| crystal | case | functional | remark | result |
|---|---|---|---|---|
| In-Zn-O in the amorphous phase (In:Zn at. ratio 5:1) | O atom (of those within 4 Å) whose 1s level changes most at an O vacancy holding one H (charge +1) | LAK ΔSCF on r2SCAN geometries | not checked against measurements; a learned potential made the glass; some sites include a lasting rearrangement of the glass | scatter (1σ) of the core-level O 1s binding-energy shift (over 21 sites) 0.30 eV |
| Ga-Zn-O in the amorphous phase (Ga:Zn at. ratio 5:1) | O atom (of those within 4 Å) whose 1s level changes most at interstitial H (charge -1) | LAK ΔSCF on r2SCAN geometries | not checked against measurements; a learned potential made the glass; some sites include a lasting rearrangement of the glass; most sites probably have a lower form | scatter (1σ) of the core-level O 1s binding-energy shift (over 32 sites) 0.52 eV |
| a-InGaZnO (In:Ga:Zn = 1:1:2) | hydroxyl's O at an O vacancy holding two H (charge +2) | HSE06 ΔSCF on r2SCAN geometries | a learned potential made the glass; some sites include a lasting rearrangement of the glass | scatter (1σ) of the core-level O 1s binding-energy shift (over 8 sites) 0.33 eV |
| amorphous Ga-Zn oxide (Ga:Zn = 1:1) | hydroxyl's O at an O vacancy holding two H (charge +2) | r2SCAN ΔSCF | a learned potential made the glass; some sites include a lasting rearrangement of the glass | scatter (1σ) of the core-level O 1s binding-energy shift (over 8 sites) 0.28 eV |
| a-InGaZnO (In:Ga:Zn = 2:1:2) | O atom (of those within 4 Å) whose 1s level changes most at an O vacancy holding one H (charge -1; with two electrons trapped on metals) | HSE06 ΔSCF on r2SCAN geometries | not checked against measurements; a learned potential made the glass; most sites may ionize in a larger cell; some sites aren't minima in HSE06; some sites include a lasting rearrangement of the glass; most sites are probably less stable than at charge +1 | scatter (1σ) of the core-level O 1s binding-energy shift (over 25 sites) 0.58 eV |
| amorphous In-Ga-Zn oxide (In:Ga:Zn = 4:1:1) | hydroxyl's O at interstitial H (charge +1) | r2SCAN ΔSCF | a learned potential made the glass; some sites aren't minima in HSE06; some sites include a lasting rearrangement of the glass | scatter (1σ) of the core-level O 1s binding-energy shift (over 30 sites) 0.41 eV |
| a-InGaZnO (In:Ga:Zn = 4:2:3) | O atom (of those within 4 Å) whose 1s level changes most at interstitial H (charge -1) | HSE06 ΔSCF on r2SCAN geometries | not checked against measurements; a learned potential made the glass; some sites include a lasting rearrangement of the glass; most sites probably have a lower form | scatter (1σ) of the core-level O 1s binding-energy shift (over 24 sites) 0.45 eV |